Calculated properties

We ran r²SCAN+rVV10 on a surface O atom (bonded to Hf, and to Si of the adsorbate; accepting an H bond from O; 0.1 Å above the adsorbate-free surface's top heavy atom) beside reacted Si(nPr)Cl3 (split into C3H7Cl2Si (on O) and Cl (on Hf)) on amorphous HfO2 surface with OH at an areal density of 6.7 nm⁻² (0.84 nm⁻² coverage) (remark: one small patch, and a learned potential made the glass; other products may be lower) and found that its O–Hf bond length is 2.14 angstrom, its distance from surface O to the bonded Si atom of the adsorbate is 1.61 angstrom and its H···A hydrogen-bond length (accepted from O) is 1.50 angstrom.